Simulation summary

KInSb4 (potassium indium antimonide) [Pnma, No. 62], gap: own, wavelength: 589, thickness: 500; r²SCAN; calculated height of the onset of absorption above the band gap 0.14 eV; calculated Kane energy of the transition across the least direct gap 0.00 eV; refractive index at 589 nm 4.25; birefringence at 589 nm 0.406
delafossite LaCuO2 [R-3m, No. 166]; GGA-PBEsol; electron self-trapping energy by the polaron equations 0.17 eV; depth of the self-trapped electron's level by the polaron equations 0.97 eV; root-mean-square radius of the self-trapped electron 3.0 Å; largest move of an atom round the self-trapped electron 0.390 Å
Y6FeSb2 (yttrium iron antimonide) [P-62m, No. 189]; r²SCAN; energy of formation -0.6 eV per atom
MgZnGe2P4 [I-4, No. 82]; r2SCAN+rVV10; energy of formation -0.3 eV per atom
ScHf4Ag2B8 (scandium hafnium silver boride) [P3m1, No. 156]; r²SCAN; resistivity at 300 K 25 μΩ cm
ZnBeS2 (zinc beryllium sulfide) [Pmc21, No. 26], (120) surface; r²SCAN; surface energy 0.5 J/m²
intermetallic CuZn2 [Cmcm, No. 63]; r2SCAN+rVV10; bulk modulus 127 GPa
HgAlSbTe [R3m, No. 160]; r2SCAN+rVV10; energy of formation -0.2 eV per atom